* W₂Re in Cmmm: HSEsol V/N 15.2 Å³/atom